Calculations on RbTlIn2I3Cl (No. 6) with HSE06 hybrid DFT (remark: doubtful: the cell and its end members may not have kept one structure) yield an energy of mixing from RbTlIn2I4 and RbTlIn2Cl4 in the P2/m structure of 15.11 meV/atom.

With optB88-vdW, we obtain for RbTlIn2I2Cl2 (No. 10) (remark: doubtful: the cell and its end members may not have kept one structure) an energy of mixing from RbTlIn2I4 and RbTlIn2Cl4 in the P2/m structure of 60.26 meV/atom.